compound	symmetry	system	theory	remark	result	lab value
tetragonal CuNi7C2	P4/mmm, #123	-	PET-OMat-S (machine-learned potential)	-	minimum optical phonon frequency ω_min at the Γ point (imaginary modes negative) 43.84 cm-1	-
hexagonal InS	P-6m2, #187	biaxially strained by -1.5% in the (0001) plane	PBE+D3(BJ)	-	minimum optical phonon frequency ω_min at the Γ point (imaginary modes negative) 22.43 cm-1	-
rhombohedral ZnGeN2	R3m, #160	P = 10 GPa	PBEsol	-	minimum optical phonon frequency ω_min at the Γ point (imaginary modes negative) 112.8 cm-1	-
ZnHgS2	P3m1	-	PET-OMat-S (machine-learned potential)	-	minimum optical phonon frequency ω_min at the Γ point (imaginary modes negative) 44.19 cm-1	-
AgInAsCl	P3m1	+2% biaxial strain in the (0001) plane, other dimensions held	LDA	-	minimum optical phonon frequency ω_min at the Γ point (imaginary modes negative) 27.73 cm-1	-
orthorhombic AuCuMg2Si2	F222, #22	-	MACE-MPA-0 (machine-learned potential)	-	minimum optical phonon frequency ω_min at the Γ point (imaginary modes negative) 31.13 cm-1	-
rutile MnF2	P4_2/mnm, #136	-	PBE+U	-	minimum optical phonon frequency ω_min at the Γ point (imaginary modes negative) -78.25 cm-1	-
tetragonal CuInV2O6	P4/mmm, #123	-	PET-OMat-S (machine-learned potential)	-	minimum optical phonon frequency ω_min at the Γ point (imaginary modes negative) -185.3 cm-1	-
rhombohedral YSc2In2N5	R3m, #160	-	PET-OMat-S (machine-learned potential)	-	minimum optical phonon frequency ω_min at the Γ point (imaginary modes negative) 75.82 cm-1	-
hexagonal LaRu3Si2	P6/mmm, #191	ε_[0001] = -3%, uniaxial	MACE-MPA-0 (machine-learned potential)	-	minimum optical phonon frequency ω_min at the Γ point (imaginary modes negative) 64.77 cm-1	-
trigonal Au3Pd2Cu2Al2	P3m1, #156	-	SevenNet-0 (machine-learned potential)	-	minimum optical phonon frequency ω_min at the Γ point (imaginary modes negative) 18.34 cm-1	-
NaCl-type HfC	-	ε_[001] = -2%, uniaxial	MACE-MPA-0 (machine-learned potential)	-	minimum optical phonon frequency ω_min at the Γ point (imaginary modes negative) 377.5 cm-1	-
ordered AlSe0.5S0.5	-	two-dimensional structure, biaxial strain ε∥ = -2%	r2SCAN	-	minimum optical phonon frequency ω_min at the Γ point (imaginary modes negative) 76.16 cm-1	-
tetragonal BaSnO2	P4/nmm, #129	-	vdW-DF-C09	-	minimum optical phonon frequency ω_min at the Γ point (imaginary modes negative) -130.5 cm-1	-
Janus SnSSe	P3m1, #156	under biaxial strain of +1.5% in the (0001) plane, other dimensions fixed	PET-MAD-S 1.6+D3(BJ) (machine-learned potential)	-	minimum optical phonon frequency ω_min at the Γ point (imaginary modes negative) 138.8 cm-1	-
rhombohedral NiAgCu2	R-3m, #166	-	PET-OMat-S (machine-learned potential)	-	minimum optical phonon frequency ω_min at the Γ point (imaginary modes negative) 62.70 cm-1	-
cubic CoNi2Si	Fm-3m, #225	-	SevenNet-l3i5 (machine-learned potential)	-	minimum optical phonon frequency ω_min at the Γ point (imaginary modes negative) 164.5 cm-1	-
Ge-II	-	-	PBE	-	minimum optical phonon frequency ω_min at the Γ point (imaginary modes negative) 67.54 cm-1	-
monoclinic ordered InP0.5As0.25Sb0.25	Pm, #6	-	PET-OMat-S (machine-learned potential)	-	minimum optical phonon frequency ω_min at the Γ point (imaginary modes negative) 33.31 cm-1	-
hcp Cd	P63/mmc	at 4 GPa	LDA	-	minimum optical phonon frequency ω_min at the Γ point (imaginary modes negative) 48.40 cm-1	-
cubic HfTa3C4	Pm-3m, #221	biaxially strained by +2% in the (111) plane	SevenNet-0 (machine-learned potential)	-	minimum optical phonon frequency ω_min at the Γ point (imaginary modes negative) 37.10 cm-1	-
GeO	-	sheet	r2SCAN	-	minimum optical phonon frequency ω_min at the Γ point (imaginary modes negative) 130.3 cm-1	-
hexagonal YbC6	P6_3/mmc, #194	biaxially strained by -1.5% in the (0001) plane	PBEsol	-	minimum optical phonon frequency ω_min at the Γ point (imaginary modes negative) 57.95 cm-1	-
trigonal HfSi2C3	P3m1, #156	-	PET-OMat-S (machine-learned potential)	-	minimum optical phonon frequency ω_min at the Γ point (imaginary modes negative) 93.91 cm-1	-
chalcopyrite CuInSe2	I-42d, #122	under biaxial strain of +1.5% in the (001) plane, other dimensions fixed	PBEsol	-	minimum optical phonon frequency ω_min at the Γ point (imaginary modes negative) 59.29 cm-1	-
cubic GaN	-	biaxially strained by +2.4% in the (001) plane	PBEsol	-	minimum optical phonon frequency ω_min at the Γ point (imaginary modes negative) 506.9 cm-1; mean clamped-ion dielectric constant 6.107	unstrained GaN (zinc blende, F-43m): electronic permittivity 5.35 (single crystal, 300 K)
Bi2Te3	-	two-dimensional structure	PBE	-	minimum optical phonon frequency ω_min at the Γ point (imaginary modes negative) 35.66 cm-1	-
rock-salt SnP	Fm-3m	+4.5% uniaxial strain along [001]	PBE+D3(BJ)	-	minimum optical phonon frequency ω_min at the Γ point (imaginary modes negative) -108.5 cm-1	-
tetragonal ordered InP0.5As0.5	P-4m2, #115	-	PBEsol	-	minimum optical phonon frequency ω_min at the Γ point (imaginary modes negative) 58.75 cm-1	-
1T-TiTe2	P-3m1, #164	biaxially strained by +3% in the (0001) plane	PBE+D3(BJ)	-	minimum optical phonon frequency ω_min at the Γ point (imaginary modes negative) 100.7 cm-1	-
Ta3CP2	Amm2	-	MACE-MPA-0 (machine-learned potential)	doubtful: it relaxed to a cell whose proportions differ from the given one's by over 8%	minimum optical phonon frequency ω_min at the Γ point (imaginary modes negative) -67.32 cm-1	-
trigonal ScInGa2Se6	P-3m1, #164	-	PBE	-	minimum optical phonon frequency ω_min at the Γ point (imaginary modes negative) 16.02 cm-1	-